- wurtzite ZnO, N atom occupying an O lattice site, q = +1, S = 1, approximate C1 symmetry: r2SCAN on HSE06 geometries (remark: this charge is never the stable one) sum of N atomic spin populations 1.21 electrons, sum of O atomic spin populations 0.55 electrons, sum of Zn atomic spin populations 0.24 electrons
- amorphous In-Ga-Zn oxide (In:Ga:Zn = 5:1:6), Zn atom (bonded to 4 O at 1.90 to 2.06 Å) (the higher in coupling of 2 such), defect-free, quenched sample 2: r2SCAN with semicore states (remark: such values missed their lab check; a learned potential made the glass) QCC C_Q for Zn-67 21.5 MHz
- (101) surface of α-cristobalite SiO2 with a single-silanol density of 4.9 nm⁻², C atom (in C4H11O2Si; bonded to 3 H and C) of the adsorbed product of the step O-Si(nPr)(OMe)2* + H2O → O-Si(nPr)(OH)(OMe)* + MeOH (earlier: Si(nPr)(OMe)3 binds at O-H and loses OMe as MeOH), surface concentration Γ = 0.61 nm⁻²: r2SCAN+rVV10 (remark: the product may have lower forms) interatomic distance between bonded C and H atoms 1.09 Å, carbon–carbon bond length 1.52 Å, height relative to the topmost heavy atom of the surface before adsorption 1.4 Å
- single gas-phase pair of neutral Y and I atoms, collision: head-on, energy: CM frame, electronic state: lowest found: scalar-relativistic r2SCAN (remark: not checked against measurements) minimum internuclear distance at a collision energy of 1000 eV 0.704 Å, minimum internuclear distance at a collision energy of 3000 eV 0.4981 Å
- cyclo[CH2CH2CHCHCH]* → CpH* + H* on Si-terminated TaSi2(10-12): harmonic transition-state theory on RPBE//rev-vdW-DF2 log₁₀ of the forward rate constant kf (s⁻¹) at 200 °C 4.3, log₁₀ of the forward rate constant kf (s⁻¹) at 300 °C 5.9, log₁₀ of the forward rate constant kf (s⁻¹) at 400 °C 7.1, base-10 logarithm of the per-site reverse rate constant in s⁻¹ at 300 °C and unit coverages 8.5
- one K atom on free-standing monolayer 1H-MoS2 with one S vacancy in the upper face, where it lands from below: r2SCAN+rVV10 (remark: this method missed its lab check) Δz from the sheet mid-plane (positive upward) -4.01 Å
- bare α-Al2O3(0001), etch step Cl2(g) → Cl (on 1 Al) + Cl (on 1 O) (Cl2 breaking its Cl-Cl bond), 1.37 nm² cell: r2SCAN+rVV10 (remark: not checked against measurements) E_ads of the reactant prior to reaction (more negative = stronger binding) -0.67 eV, ΔE from the separated reactants to the product -0.96 eV
- gas-phase ligand-exchange reaction Ti(CH3)Cl3 + Si2H6 → TiHCl3 + CH3SiH2SiH3: ωB97X-D3(BJ) activation entropy at 298 K and 1 bar relative to the separated reactants on the singlet surface -177.4 J/(mol K), zero-point energy correction to the activation enthalpy from separated reactants (singlet pathway) 12.5 kJ mol⁻¹